Simulation summary

| Crystal | Space group | System | Functional | Remark | Result | experimental value |
|---|---|---|---|---|---|---|
| cubic dizirconium carbide | Fd-3m, #227 | - | r2SCAN | - | rate of change of the top mode's frequency with pressure 4.9 cm-1/GPa; Grueneisen coefficient of the highest-lying vibrational mode 1.08; lowest mode Grüneisen parameter γ_i, excluding modes below 50 cm-1 0.6; volumetric elastic modulus 133 GPa | - |
| NaAuO2 | Cmcm | holes | HSE06 + SOC | - | S at carrier concentration 1e+18 cm⁻³ and T = 300 K 621 uV/K; S at carrier concentration 1e+19 cm⁻³ and T = 300 K 424 uV/K; S at carrier concentration 1e+20 cm⁻³ and T = 300 K 238 uV/K; S at carrier concentration 1e+21 cm⁻³ and T = 300 K 104 uV/K | - |
| In2ZnAg2S5 | Cm, #8 | - | HSE06 + SOC | - | electrical conductivity per relaxation time σ/τ of the undoped material in its most conductive direction at 900 K 0.0034 ×10¹⁸ per Ω m s; intrinsic conductivity per relaxation time σ/τ at 900 K along the second most conductive axis 0.0023 ×10¹⁸ per Ω m s; undoped electrical conductivity over relaxation time along the third principal axis at 900 K 0.0021 ×10¹⁸ per Ω m s | - |
| φ-Al10Mn3 | - | Mn 2p3/2 | HSE06 | - | Fermi-level-referenced binding energy (BE) 637.25 eV | - |
| YLiSe2 | R-3m, #166 | holes in the valence band | HSE06 + SOC | - | largest ratio of power factor to scattering time at room temperature with a thermopower of at least 100 μV/K in magnitude 6.7 ×10¹⁰ W/(m K² s) | - |
| huntite-type erbium aluminum borate | - | conduction-band electrons | r²SCAN + SOC | - | S at carrier concentration 1e+18 cm⁻³ and T = 900 K -782 uV/K; S at carrier concentration 1e+19 cm⁻³ and T = 900 K -583 uV/K; S at carrier concentration 1e+20 cm⁻³ and T = 900 K -384 uV/K; S at carrier concentration 1e+21 cm⁻³ and T = 900 K -182 uV/K | - |
| praseodymium oxytelluride | I4/mmm, #139 | temp. 300 K | r2SCAN | - | κ_ph ∥ a 9.3 W/mK; lattice contribution to the b-axis thermal conductivity 9.3 W/mK; phonon thermal conductivity parallel to c 3.4 W/mK | - |
| Sn2Zn3O7 | Cmc21, #36 | - | r2SCAN | - | Zn a-axis RMS displacement at 298 K 0.086 Å; RMS atomic displacement (Zn, b axis, 298 K) 0.080 Å; root-mean-square displacement of zinc along the c axis at 298 K 0.080 Å; Sn a-axis RMS displacement at 298 K 0.060 Å; RMS atomic displacement (Sn, b axis, 298 K) 0.057 Å; root-mean-square displacement of tin along the c axis at 298 K 0.057 Å | - |
| Ba3Ta2S8 | P2/m | holes | HSE06 + SOC | - | S at carrier concentration 1e+18 cm⁻³ and T = 900 K 646 uV/K; S at carrier concentration 1e+19 cm⁻³ and T = 900 K 450 uV/K; S at carrier concentration 1e+20 cm⁻³ and T = 900 K 259 uV/K; S at carrier concentration 1e+21 cm⁻³ and T = 900 K 118 uV/K | - |
| RhZrSi | Pnma, #62 | - | r2SCAN | - | total e–ph coupling constant 0.58; relative contribution of the three lowest phonon branches to λ 20 %; superconducting T_c 2.7 K; T_c (anisotropic) 2.9 K; superconducting transition temperature from the McMillan formula 3.0 K; critical temperature T_c estimated with the Allen–Dynes equation 3.1 K | superconducting temperature 10.5 K (Co2P type) |
| beta-AgVO3 | Cm | - | r2SCAN | - | hull distance 0.0 meV per atom; cohesive energy of the solid 5.07 eV atom⁻¹; D_calc 5.51 g cm⁻³ | AgVO3 (orthorhombic): density 5200 kg/m³ |
| Ga2Se2S | Cc, #9 | - | r2SCAN | - | average vibrational frequency of the gallium atoms 176 cm⁻¹; average vibrational frequency of the selenium atoms 148 cm⁻¹; average vibrational frequency of the sulfur atoms 258 cm⁻¹ | - |
| bismuth tellurochloride | P63mc, #186 | - | r2SCAN | - | refractive index n_⊥ for polarisation normal to c 3.128; refractive index for light polarized along the c axis 2.317 | - |
| sodium orthoantimonate | P2/c, #13 | holes in the valence band | HSE06 + SOC | The holes are so heavy that they may hop rather than move in bands, which the calculation assumes | S at carrier concentration 1e+18 cm⁻³ and T = 600 K 846 uV/K; S at carrier concentration 1e+19 cm⁻³ and T = 600 K 648 uV/K; S at carrier concentration 1e+20 cm⁻³ and T = 600 K 450 uV/K; S at carrier concentration 1e+21 cm⁻³ and T = 600 K 249 uV/K | - |
| PtSi3As2 | P1, #1 | conduction-band electrons | HSE06 + SOC | - | S at carrier concentration 1e+18 cm⁻³ and T = 300 K -367 uV/K; S at carrier concentration 1e+19 cm⁻³ and T = 300 K -186 uV/K; S at carrier concentration 1e+20 cm⁻³ and T = 300 K -100 uV/K; S at carrier concentration 1e+21 cm⁻³ and T = 300 K -26 uV/K | - |
| Cu2SiS3 | Cmc21, #36 | conduction-band electrons | HSE06 + SOC | - | S at carrier concentration 1e+18 cm⁻³ and T = 900 K -695 uV/K; S at carrier concentration 1e+19 cm⁻³ and T = 900 K -497 uV/K; S at carrier concentration 1e+20 cm⁻³ and T = 900 K -302 uV/K; S at carrier concentration 1e+21 cm⁻³ and T = 900 K -129 uV/K | - |